DFT results

| crystal | symmetry | system | functional | proportion of antisites at 1000 K predicted by a cluster expansion of machine learning interatomic potential energies [%] | cluster-expansion ordering energy based on a machine-learned interatomic potential [meV/atom] |
|---|---|---|---|---|---|
| Ni2ScZr3 | Fmm2 | pair: Sc Zr | PET-OMATPES, in a cluster expansion on structures that the potential relaxed and DFT didn't | 75 | -2 |
| Pd2PtTl3 | Cmmm | pair: Pd Pt | PET-MAD, in a cluster expansion on structures that the potential relaxed and DFT didn't | 66.7 | 1 |